DFT results

With hybrid DFT (HSE06), we obtain for a neutral Au-site vacancy (next to 3 Au, 3 Ge and 8 Sc) in Sc₄Au₃Ge (R3̄m) (relative to the pure elements, supercell of 32 atoms) (remark: doubtful: it includes the strain energy of another functional's geometry) a formation energy E_f of 1.59 eV.

Calculations on a neutral Hf-site vacancy in HfTiMo₂N₂ (Pm) (relative to the pure elements, supercell of 24 atoms) with DFT (PBEsol) yield a formation energy E_f of 2.78 eV.

With mBEEF, we obtain for a neutral Co-site vacancy (next to 6 Co, 1 Cu and 7 Ti) in Ti₃Co₄Cu (R3̄m) (relative to the pure elements, supercell of 32 atoms) (remark: doubtful: it includes the strain energy of another functional's geometry) a formation energy E_f of 1.27 eV.

With r²SCAN+rVV10, we obtain for a neutral Co-on-B antisite (site 1 of 2) in MgScCo4B4 (P4/mmm) (40-atom cell, from the pure elements) a formation energy E_f of 2.26 eV.

With DFT (PBEsol), we obtain for a neutral Ti-site vacancy (next to 4 Nb, 4 Pt and 6 Ti) in Ti₄Nb₃Pt₂ (P3̄m1) (relative to the pure elements, supercell of 36 atoms) a formation energy E_f of 3.11 eV.

With WC, we obtain for a neutral native Al interstitial in Sc₄Pd₂Al (R3̄m) (relative to the pure elements, supercell of 28 atoms) (remark: doubtful: it includes the strain energy of another functional's geometry) a formation energy E_f of -1.39 eV.

With r²SCAN+D4, we obtain for a neutral S-site vacancy (2-fold site) in In₂Ga₃P₃S₃ (Pm) (relative to the pure elements, supercell of 33 atoms) (remark: doubtful: it includes the strain energy of another functional's geometry) a formation energy E_f of 1.56 eV.

With hybrid DFT (HSE06), we obtain for a neutral O vacancy (next to 1 Ge and 2 Pd) in a sheet of Pd2GeO6 (27-atom cell, from the pure elements) a formation energy E_f of 2.04 eV.

Calculations on a neutral Li-site vacancy in LiCd₂GaS₄ (I4̄2m) (relative to the pure elements, supercell of 32 atoms) with PET-OMat-S (machine-learned potential) yield a formation energy E_f of 3.05 eV.

With DFT-LDA, we obtain for a neutral Mg-site vacancy in MgY₂Cu₂ (P4/mbm) (relative to the pure elements, supercell of 30 atoms) (remark: doubtful: it includes the strain energy of another functional's geometry) a formation energy E_f of 1.81 eV.

With DFT (r2SCAN), we obtain for a neutral Ir-site vacancy in Hf₅IrNi₂ (Fmmm) (relative to the pure elements, supercell of 32 atoms) a formation energy E_f of 4.35 eV.

Calculations on a neutral Se-on-Te antisite (site 2 of 3) in HgZn₅Se₃Te₃ (Cm) (relative to the pure elements, supercell of 36 atoms) with DFT (r2SCAN) yield a formation energy E_f of -0.49 eV.

Calculations on a neutral Cl interstitial in Tl2MnCl2Br4 (I4/mmm) (36-atom cell, from the pure elements) with SevenNet-l3i5 (machine-learned potential) (remark: doubtful: the cell's symmetry or starting geometry may have kept it from a lower structure) yield a formation energy E_f of 1.00 eV.

With hybrid DFT (HSE06), we obtain for a neutral W-on-Ti antisite (12-fold site) in Ti₄WIn₃ (P4/mmm) (relative to the pure elements, supercell of 32 atoms) (remark: doubtful: it includes the strain energy of another functional's geometry) a formation energy E_f of 2.15 eV.

Calculations on a neutral Ag vacancy in BaLaAgS3 (C2/m) (36-atom cell, from the pure elements) with hybrid DFT (HSE06) (remark: doubtful: it includes the strain energy of another functional's geometry) yield a formation energy E_f of 1.49 eV.

Calculations on a neutral Sr-site vacancy in SrCuSi₃ (I4mm) (relative to the pure elements, supercell of 25 atoms) with r²SCAN+D3(BJ)-ATM (remark: doubtful) yield a formation energy E_f of 3.35 eV.